Simulation summary

r2SCAN meta-GGA run on amorphous (La2O3)0.183(HfO2)0.355(ZrO2)0.284(SiO2)0.178 (remark: a learned potential made the glass) finished: zero-frequency dielectric constant = 18.8
r2SCAN meta-GGA run on amorphous Ge35As30S35 (remark: a learned potential made the glass) finished: zero-frequency dielectric constant = 13.9
r2SCAN meta-GGA run on amorphous (SiO2)0.615(MgO)0.359(B2O3)0.026 (remark: a learned potential made the glass) finished: zero-frequency dielectric constant = 5.63
r2SCAN meta-GGA run on amorphous Ge36Se50S14 (remark: a learned potential made the glass) finished: zero-frequency dielectric constant = 8.46
r2SCAN meta-GGA run on amorphous (SnO2)0.57(ZnO)0.43 (remark: a learned potential made the glass) finished: zero-frequency dielectric constant = 15.0
r2SCAN meta-GGA run on amorphous (In2O3)0.653(SiO2)0.347 (remark: a learned potential made the glass) finished: zero-frequency dielectric constant = 13.8
r2SCAN meta-GGA run on amorphous Si46N28H15C11 at 2.765 g/cm³ (remark: a learned potential made the glass) finished: zero-frequency dielectric constant = 10.7
r2SCAN meta-GGA run on amorphous (In2O3)0.382(Ga2O3)0.244(SnO2)0.374 (remark: a learned potential made the glass) finished: zero-frequency dielectric constant = 14.2
r2SCAN meta-GGA run on amorphous Ta55Nb45 oxide (remark: a learned potential made the glass) finished: zero-frequency dielectric constant = 20.3
r2SCAN meta-GGA run on amorphous Al0.47Zr0.26Hf0.22Y0.05O0.764N0.651 (remark: a learned potential made the glass) finished: zero-frequency dielectric constant = 18.0
r2SCAN meta-GGA run on amorphous (In2O3)0.418(SnO2)0.511(HfO2)0.071 (remark: a learned potential made the glass) finished: zero-frequency dielectric constant = 16.1
r2SCAN meta-GGA run on amorphous (HfO2)0.6(ZrO2)0.28(TiO2)0.12 (remark: a learned potential made the glass) finished: zero-frequency dielectric constant = 20.5
r2SCAN meta-GGA run on amorphous Sb40Se32Te28 (remark: a learned potential made the glass) finished: zero-frequency dielectric constant = 38.5
r2SCAN meta-GGA run on amorphous Sn58Ga22Al20 oxide (remark: a learned potential made the glass) finished: zero-frequency dielectric constant = 13.6
r2SCAN meta-GGA run on amorphous Si34Se66 (remark: a learned potential made the glass) finished: zero-frequency dielectric constant = 5.74
r2SCAN meta-GGA run on amorphous (Y2O3)0.623(Nb2O5)0.264(TiO2)0.113 (remark: a learned potential made the glass) finished: zero-frequency dielectric constant = 21.2